## F on O's site in amorphous In-Ga-Zn oxide (In:Ga:Zn = 1:3:6), at an O site originally bonded to Ga at 1.83 Å, Zn at 1.94 Å, Zn at 1.94 Å, Zn at 2.40 Å
HSE06 results
remark: a learned potential made the glass; not checked against measurements; one site in one model
O-vacancy filling reaction energy vs. ½F2 (q_empty = 0, q_filled = +1, EF at CBM, favorable below zero): -3.95 eV
O-vacancy filling reaction energy vs. ½F2 (q_empty = +2, q_filled = +1, EF at CBM, favorable below zero): -4.50 eV

## N dopant at the O site of amorphous In-Ga-O with cation ratio In:Ga = 1:2, at an O site originally bonded to Ga at 1.78 Å, In at 2.05 Å, In at 2.12 Å
DD-PBE0 results
remark: a learned potential made the glass; not checked against measurements, and a related check on crystals missed; one site in one model
O-vacancy filling reaction energy vs. ½N2 (q_empty = 0, q_filled = -1, EF at CBM, favorable below zero): 0.48 eV
O-vacancy filling reaction energy vs. ½N2 (q_empty = +2, q_filled = -1, EF at CBM, favorable below zero): -1.94 eV

## F_O in amorphous In-Ga-Zn-O (In:Ga:Zn = 2:1:3), at an O site originally bonded to Zn at 1.85 Å, Zn at 2.10 Å, In at 2.15 Å
HSE06 results
remark: a learned potential made the glass; not checked against measurements; one site in one model
O-vacancy filling reaction energy vs. ½F2 (q_empty = 0, q_filled = +1, EF at CBM, favorable below zero): -4.45 eV
O-vacancy filling reaction energy vs. ½F2 (q_empty = +2, q_filled = +1, EF at CBM, favorable below zero): -4.30 eV

## N dopant at the O site of amorphous In-Ga-O with cation ratio In:Ga = 1:5, at an O site originally bonded to Ga at 1.83 Å, Ga at 1.95 Å, Ga at 1.95 Å
DD-PBE0 results
remark: a learned potential made the glass; not checked against measurements, and a related check on crystals missed; one site in one model
O-vacancy filling reaction energy vs. ½N2 (q_empty = 0, q_filled = -1, EF at CBM, favorable below zero): -0.77 eV
O-vacancy filling reaction energy vs. ½N2 (q_empty = +2, q_filled = -1, EF at CBM, favorable below zero): -1.69 eV

## N on O's site in amorphous In-Ga oxide (In:Ga = 1:1), at an O site originally bonded to Ga at 1.82 Å, In at 2.03 Å, Ga at 2.11 Å
DD-PBE0 results
remark: a learned potential made the glass; not checked against measurements, and a related check on crystals missed; one site in one model; includes a lasting rearrangement of the glass
O-vacancy filling reaction energy vs. ½N2 (q_empty = 0, q_filled = -1, EF at CBM, favorable below zero): 0.40 eV
O-vacancy filling reaction energy vs. ½N2 (q_empty = +2, q_filled = -1, EF at CBM, favorable below zero): -2.10 eV

## Cl_O in amorphous In-Ga-Zn-O (In:Ga:Zn = 3:1:1), at an O site originally bonded to Zn at 1.96 Å, Zn at 2.06 Å, In at 2.08 Å, Zn at 2.14 Å
HSE06 results
remark: a learned potential made the glass; not checked against measurements; one site in one model
O-vacancy filling reaction energy vs. ½Cl2 (q_empty = 0, q_filled = +1, EF at CBM, favorable below zero): -1.94 eV
O-vacancy filling reaction energy vs. ½Cl2 (q_empty = +2, q_filled = +1, EF at CBM, favorable below zero): -1.85 eV

## Cl_O in amorphous In-Ga-Zn-O (In:Ga:Zn = 1:4:1), at an O site originally bonded to Ga at 1.82 Å, Zn at 1.96 Å, In at 2.08 Å
HSE06 results
remark: a learned potential made the glass; not checked against measurements; one site in one model
O-vacancy filling reaction energy vs. ½Cl2 (q_empty = 0, q_filled = +1, EF at CBM, favorable below zero): -1.11 eV
O-vacancy filling reaction energy vs. ½Cl2 (q_empty = +2, q_filled = +1, EF at CBM, favorable below zero): -2.82 eV

## N_O in amorphous In-Ga-Zn-O (In:Ga:Zn = 1:2:1), at an O site originally bonded to Zn at 1.99 Å, In at 2.16 Å, Ga at 2.18 Å, In at 2.23 Å
HISS results
remark: a learned potential made the glass; not checked against measurements, and a related check on crystals missed; one site in one model
O-vacancy filling reaction energy vs. ½N2 (q_empty = 0, q_filled = -1, EF at CBM, favorable below zero): -0.12 eV
O-vacancy filling reaction energy vs. ½N2 (q_empty = +2, q_filled = -1, EF at CBM, favorable below zero): -1.45 eV

## substitutional nitrogen impurity (N_O) in amorphous InGaZnO4, at an O site originally bonded to Zn at 1.96 Å, In at 2.03 Å, In at 2.08 Å
DD-PBE0 results
remark: a learned potential made the glass; not checked against measurements, and a related check on crystals missed; one site in one model
O-vacancy filling reaction energy vs. ½N2 (q_empty = 0, q_filled = -1, EF at CBM, favorable below zero): 0.79 eV
O-vacancy filling reaction energy vs. ½N2 (q_empty = +2, q_filled = -1, EF at CBM, favorable below zero): -0.17 eV

## Cl on O's site in amorphous In-Ga-Zn oxide (In:Ga:Zn = 10:1:1), at an O site originally bonded to Ga at 1.84 Å, In at 2.04 Å, In at 2.14 Å
DD-PBE0 results
remark: a learned potential made the glass; not checked against measurements; one site in one model; includes a lasting rearrangement of the glass
O-vacancy filling reaction energy vs. ½Cl2 (q_empty = 0, q_filled = +1, EF at CBM, favorable below zero): -1.34 eV
O-vacancy filling reaction energy vs. ½Cl2 (q_empty = +2, q_filled = +1, EF at CBM, favorable below zero): -1.84 eV

## substitutional nitrogen impurity (N_O) in amorphous Ga2O3, at an O site originally bonded to Ga at 1.83 Å, Ga at 1.90 Å, Ga at 1.93 Å
r²SCAN results
remark: a learned potential made the glass; not checked against measurements, and a related check on crystals missed; one site in one model
O-vacancy filling reaction energy vs. ½N2 (q_empty = 0, q_filled = -1, EF at CBM, favorable below zero): -0.94 eV
O-vacancy filling reaction energy vs. ½N2 (q_empty = +2, q_filled = -1, EF at CBM, favorable below zero): -2.45 eV

## F dopant at the O site of amorphous In-Ga-O with cation ratio In:Ga = 2:1, at an O site originally bonded to In at 2.08 Å, In at 2.14 Å, In at 2.15 Å, In at 2.40 Å
HISS results
remark: a learned potential made the glass; not checked against measurements; one site in one model
O-vacancy filling reaction energy vs. ½F2 (q_empty = 0, q_filled = +1, EF at CBM, favorable below zero): -4.93 eV
O-vacancy filling reaction energy vs. ½F2 (q_empty = +2, q_filled = +1, EF at CBM, favorable below zero): -5.21 eV